According to transition-state theory on rev-vdW-DF2//r2SCAN+rVV10, tetrakis(dimethylamido)hafnium adsorbed on a full inhibitor layer of acetylacetone (enol) (bound by Hacac + OH* → C5H7O2* + H2O; 3.3 per nm²), less one molecule per cell, on amorphous HfO2 surface with an OH density of 6.7 nm⁻² (1.19 nm² supercell, gas pressure 10 Pa) (remark: not checked against measurements; one patch of a glass that a learned potential made; with estimated vibrations) has a log10 of the equilibrium fractional coverage by the intact molecule, ignoring reactions (250 °C) of -10.1.
According to transition-state theory on rev-vdW-DF2//r2SCAN+rVV10, triethylaluminium adsorbed on a full inhibitor layer of (dimethylamino)trimethylsilane (bound by SiMe3(NMe2) → SiC5H14N* + ½ H2; 2.0 per nm²), less one molecule per cell, on bare W(110) surface (1.48 nm² supercell, gas pressure 10 Pa) (remark: not checked against measurements; with estimated vibrations) has a log10 of the equilibrium fractional coverage by the intact molecule, ignoring reactions (250 °C) of 0.0.
At the transition-state theory on rev-vdW-DF2//r2SCAN+rVV10 level, dicarbonyl(methylcyclopentadienyl)(nitrosyl)molybdenum adsorbed on a full inhibitor layer of aniline (bound by aniline + OH* → C6H6N* + H2O; 4.5 per nm²), less one molecule per cell, on amorphous Al2O3 with 7.2 OH per nm² (1.11 nm² cell, gas at 10 Pa) (remark: not checked against measurements; one patch of a glass that a learned potential made; the slab has a lower form; with estimated vibrations) shows a log10 of the equilibrium fractional coverage by the intact molecule, ignoring reactions (250 °C) of -9.6.
According to transition-state theory on r2SCAN+rVV10, MoO2Cl2 adsorbed on a full inhibitor layer of aniline (bound by aniline + OH* → C6H6N* + H2O; 2.7 per nm²), less one molecule per cell, on amorphous TiO2 surface with an OH density of 4.1 nm⁻² (1.46 nm² supercell, gas pressure 10 Pa) (remark: not checked against measurements; one patch of a glass that a learned potential made; with estimated vibrations) has a log10 of the equilibrium fractional coverage by the intact molecule, ignoring reactions (400 °C) of -3.0.
At the transition-state theory on optB88-vdW//r2SCAN+rVV10 level, pinacolborane adsorbed on amorphous SiO2 surface with an OH density of 4.1 nm⁻² (1.45 nm² supercell, gas pressure 10 Pa) (remark: not checked against measurements; one patch of a glass that a learned potential made; the slab has a lower form) shows a log10 of the equilibrium fractional coverage by the intact molecule, ignoring reactions (250 °C) of -2.3.
According to transition-state theory on r2SCAN+rVV10, butanethiol adsorbed on H-terminated Si0.5Ge0.5(100)-(2×1) (one H per dimer atom) (1.22 nm² supercell, gas pressure 10 Pa) (remark: not checked against measurements; one random arrangement of the alloy) has a log10 of the equilibrium fractional coverage by the intact molecule, ignoring reactions (250 °C) of -9.5.
At the transition-state theory on optB88-vdW//r2SCAN+rVV10 level, tricarbonyl(2,3-dimethylbutadiene)ruthenium adsorbed on a full inhibitor layer of acetylacetone (enol) (bound by Hacac + NH2* → C5H7O2* + NH3; 3.4 per nm²) on amorphous Si3N4 with 4.3×10¹⁴ cm⁻² NH2 and 4.3×10¹⁴ cm⁻² NH (1.16 nm² supercell, gas pressure 10 Pa) (remark: not checked against measurements; one patch of a glass that a learned potential made; the slab has a lower form; with estimated vibrations) shows a log10 of the equilibrium fractional coverage by the intact molecule, ignoring reactions (250 °C) of -7.9.
At the transition-state theory on r2SCAN+rVV10 level, bis(cyclopentadienyl)ruthenium adsorbed on a full inhibitor layer of 3-hexyne (bound by hexyne → C6H9* + ½ H2; 2.7 per nm²), less one molecule per cell, on bare Cu(111) surface (1.48 nm² supercell, gas pressure 10 Pa) (remark: not checked against measurements; with estimated vibrations) shows a log10 of the equilibrium fractional coverage by the intact molecule, ignoring reactions (250 °C) of -4.6.